First-principles data

Q: What does r²SCAN give for In3Al3N5As (Cm)?
A: The density is 5.418 g/cm³, the mean distance to the nearest neighbour is 2.023 Å, the lattice constant a is 13.02 Å, the lattice constant b is 3.384 Å, the lattice constant c is 8.331 Å and the β of the conventional cell is 107.8 °.